{"formula": "monoclinic HfO2", "sg": "P21/c", "case": "S on O's site next to W on Hf's site, charge +1, spin 1/2, on the O site with 4 Hf at a mean 2.20 Å, about C1 symmetry, nucleus: Hf with 7 O at 2.03 to 2.25 Å, 3.27 Å from the atom with the most spin, mean of 2 alike", "xc": "HSE06", "remark": "hardly checked against measurements for such a metal; the isotropic part lacks core polarization", "¹⁷⁷Hf principal hyperfine coupling constant (smallest in magnitude) [MHz]": 8.21, "intermediate-magnitude principal value of the ¹⁷⁷Hf hyperfine tensor [MHz]": 8.67, "largest-magnitude principal value of the ¹⁷⁷Hf hyperfine tensor [MHz]": 10.6}